When Cu2CdSiTe2Se2 (Fmm2) is calculated with r2SCAN+rVV10 and r2SCAN (remark: signs depend on the cell's orientation), the piezoelectric modulus d15 is -4.4 pC/N, the piezoelectric modulus d24 is 4.2 pC/N, the piezoelectric modulus d31 is -1.2 pC/N, the piezoelectric modulus d32 is -0.7 pC/N and the piezoelectric modulus d33 is 2.2 pC/N.
We ran HSE06 + spin-orbit coupling on orthorhombic MgTa₂S₄ (Imm2, No. 44) and found that its intrinsic carrier concentration n_i at T = 300 K is 1.4e+15 cm^-3, its intrinsic carrier concentration n_i at T = 600 K is 4.9e+17 cm^-3 and its intrinsic carrier concentration n_i at T = 900 K is 4.8e+18 cm^-3.
We ran r²SCAN on triclinic ordered Ga₁.₅Al₀.₅O₃ (P1̄, No. 2) and found that its ⟨ε_static⟩ is 10.2, its average polar optical phonon energy ħω_po is 78 meV and its average phonon energy ⟨ħω⟩ is 52 meV.
We ran r2SCAN and r2SCAN+rVV10 on rhombohedral BiScTe₃ (R3m, No. 160) and found that its ε_∞ is 14.9, its ionic dielectric constant is 19.4, its refraction index is 3.86, its optical anisotropy Δn is 0.531, its optical reflectivity at photon energies below E_g is 0.346 and its electronic polarizability is 31.7 Å³ per formula unit.
We ran r²SCAN on tetragonal MgCdZn₂S₄ (I4̄2m, No. 121) and found that its highest phonon frequency ω_max is 401 cm^-1, its highest Γ-point LO phonon wavenumber is 401 cm^-1, its average phonon frequency is 212 cm^-1, its Debye temperature Θ_D based on the mean phonon frequency ⟨ω⟩ is 406 K, its widest gap in the phonon density of states is 31 cm^-1 and its zero-point vibrational energy (ZPVE) is 39.3 meV/atom.
When Rb2TiP2 (Ibam) (at 600 K) is calculated with r2SCAN+rVV10, the phononic part of the thermal conductivity for heat flow along the crystallographic a axis is 0.57 W m⁻¹ K⁻¹, the κ_L along b is 0.44 W m⁻¹ K⁻¹ and the κ_lat (c axis) is 2.1 W m⁻¹ K⁻¹.
When orthorhombic CaGe₂O₅ is calculated with r²SCAN, the ε_∞ is 3.65, the ionic dielectric constant is 6.45, the refraction index is 1.91, the optical anisotropy Δn is 0.100, the optical reflectivity at photon energies below E_g is 0.098 and the electronic polarizability is 9.71 Å³ per formula unit.
When RbFe3(SeO4)2(OH)6 (R-3m) is calculated with r2SCAN+U, the axial strain ε_a (%) at a volume strain of 1% is 0.16 and the percentage lattice strain Δc/c at 1% volume dilatation is 0.69.
When Ge3As2Te6 (R3m) is calculated with r2SCAN+rVV10, the shortest Ge–Te bond length is 2.77 Å and the shortest As–Te bond length is 2.84 Å.
When cubic ordered Cd₀.₇₅Zn₀.₂₅O (P4̄3m, No. 215) (temp. 300 K) is calculated with r²SCAN, the phonon frequency at 50% of cumulative κ_lat (grain size 100 nm) is 63 cm^-1 and the phonon frequency at 90% of cumulative κ_lat (grain size 100 nm) is 132 cm^-1.
We ran r2SCAN and PBEsol+U on wurtzite-stannite Cu₂MnSiS₄ and found that its maximum longitudinal piezoelectric modulus e is 0.31 C/m², its maximum longitudinal piezoelectric strain coefficient is 3.4 pC/N, its max. shear d coefficient is 4.7 pC/N, its unsigned hydrostatic piezo coefficient d_h is 0.3 pC/N, its maximum longitudinal piezoelectric voltage coefficient is 39.0 mV m/N and its largest squared electromechanical coupling coefficient for thickness vibration is 0.7 %.
We ran r²SCAN on rhombohedral ZnAlPSe (R3m, No. 160) (remark: signs depend on the cell's orientation) and found that its piezo constant e15 is 0.04 C/m², its piezo constant e22 is 0.01 C/m², its piezo constant e31 is 0.04 C/m² and its piezo constant e33 is 0.13 C/m².
When PtSe (P42/mmc) (at 600 K) is calculated with r²SCAN, the median free path of the heat carriers is 77 nm, the median v_g of heat-carrying phonons is 2.3 km s⁻¹ and the median heat-carrier lifetime is 30 ps.
When triclinic SrCaYBiO₆ (P1̄, No. 2) (temp. 300 K) is calculated with r²SCAN, the phonon frequency at 50% of cumulative κ_lat (grain size 100 nm) is 61 cm^-1 and the phonon frequency at 90% of cumulative κ_lat (grain size 100 nm) is 250 cm^-1.
We ran HSE06 + spin-orbit coupling on electrons in brownmillerite Sr2In2O5 (Ima2) and found that its Seebeck coefficient at 300 K and a carrier concentration of 1e+18 cm⁻³ is -350 uV/K, its Seebeck coefficient at 300 K and a carrier concentration of 1e+19 cm⁻³ is -166 uV/K and its Seebeck coefficient at 300 K and a carrier concentration of 1e+20 cm⁻³ is -47 uV/K.
We ran r2SCAN+rVV10 on orthorhombic Ca₂ZnBiSb (Cmc2₁, No. 36) and found that its rms atomic displacement of calcium per Cartesian direction at 298 K is 0.127 Å, its rms atomic displacement of zinc per Cartesian direction at 298 K is 0.121 Å, its rms atomic displacement of bismuth per Cartesian direction at 298 K is 0.115 Å and its rms atomic displacement of antimony per Cartesian direction at 298 K is 0.096 Å.
When La4N2Se2S (C2/m) is calculated with r²SCAN, the Fröhlich α (holes) is 1.86, the h⁺ polaron binding energy is 69 meV, the hole effective mass including the polaron correction is 1.1 m_0 and the average energy of the polar longitudinal-optic modes is 36 meV.
When cubic NiSeS (P2₁3, No. 198) (temp. 300 K) is calculated with r²SCAN, the cutoff frequency for 50% of the phonon heat transport is 73 cm^-1 and the cutoff frequency for 90% of the phonon heat transport is 133 cm^-1.
We ran r²SCAN on tetragonal AgBiCr₂O₈ (I4̄, No. 82) and found that its Kurtz–Perry effective second-harmonic generation coefficient d_KP is 19.2 pm/V, its maximum SHG coefficient d for parallel pump and harmonic polarizations is 26.3 pm/V and its Miller's ratio is 0.098 pm/V.
We ran r²SCAN on monoclinic SnV₄O₁₂ (C2, No. 5) and found that its phonon free energy F_ph(50 K) is 77 meV/atom, its phonon free energy F_ph(100 K) is 74 meV/atom, its phonon free energy F_ph(200 K) is 64 meV/atom, its phonon free energy F_ph(298 K) is 46 meV/atom, its phonon free energy F_ph(600 K) is -41 meV/atom and its phonon free energy F_ph(1000 K) is -211 meV/atom.
We ran r2SCAN+U on cubic ZnCoFe₄O₈ (F4̄3m, No. 216) (temp. 300 K) and found that its third- to second-order force ratio F_3/F_2 in percent at classical thermal displacements is 17, its four-phonon scattering as a percentage of all scattering of heat-carrying phonons is 5 and its tunnelling contribution as a percentage of thermal conductivity is 3.
We ran r²SCAN on Y3CuSiS7 (P63) (at 600 K) and found that its phononic part of the thermal conductivity for heat flow along the crystallographic a axis is 1.1 W m⁻¹ K⁻¹, its κ_L along b is 1.1 W m⁻¹ K⁻¹ and its κ_lat (c axis) is 1.4 W m⁻¹ K⁻¹.
We ran r2SCAN+U on tetragonal chromium(II,III) oxide (I4₁/amd, No. 141) (temp. 600 K) and found that its phononic part of the thermal conductivity for heat flow along the crystallographic a axis is 8.2 W m⁻¹ K⁻¹, its κ_L along b is 8.2 W m⁻¹ K⁻¹ and its κ_lat (c axis) is 7.2 W m⁻¹ K⁻¹.
When triclinic Ba₂Ru₇O₁₈ (P1̄, No. 2) is calculated with r²SCAN (remark: may be too low, without LO-TO splitting), the highest phonon frequency ω_max is 758 cm^-1.
When wurtz-stannite Cu₂FeSiS₄ is calculated with HSE, the ε_∞ is 6.49, the refraction index is 2.55, the optical anisotropy Δn is 0.091, the optical reflectivity at photon energies below E_g is 0.190 and the electronic polarizability is 22.1 Å³ per formula unit.
When tetragonal ordered MgTe₀.₇₅Se₀.₂₅ (P4̄m2, No. 115) is calculated with r2SCAN+rVV10, the enthalpy of formation is -1.12 eV per atom.
We ran r²SCAN on tetragonal CaCu₂SiSe₄ (I4̄2m, No. 121) (remark: signs depend on the cell's orientation) and found that its r41 is 2.68 pm/V and its r63 is 1.31 pm/V.
When trigonal Ba₃MnRu₂O₉ (P3̄m1, No. 164) (temp. 600 K) is calculated with r2SCAN+U, the phononic part of the thermal conductivity for heat flow along the crystallographic a axis is 2.5 W m⁻¹ K⁻¹, the κ_L along b is 2.5 W m⁻¹ K⁻¹ and the κ_lat (c axis) is 2.3 W m⁻¹ K⁻¹.
When monoclinic Ba₂Se₃ (C2/m, No. 12) is calculated with r2SCAN+rVV10 (remark: without LO-TO splitting), the highest Γ-point phonon frequency is 156 cm^-1.
When tetragonal CuInSiS₄ (I4̄, No. 82) is calculated with r²SCAN, the rms displacement of S along c at 298 K is 0.110 Å and the rms displacement of S perpendicular to c at 298 K is 0.102 Å.
When Ag4P2S7 (C2/c) is calculated with r²SCAN, the rms atomic displacement of silver per Cartesian direction at 298 K is 0.186 Å, the rms atomic displacement of phosphorus per Cartesian direction at 298 K is 0.107 Å and the rms atomic displacement of sulfur per Cartesian direction at 298 K is 0.127 Å.
When cubic YNiSb (F4̄3m, No. 216) is calculated with r²SCAN, the largest electro-optic tensor element r_ij is 2.44 pm/V, the (n³r)_max is 166 pm/V, the highest n³r normalized by the relative permittivity in the field direction is 8.45 pm/V and the refraction index is 4.084.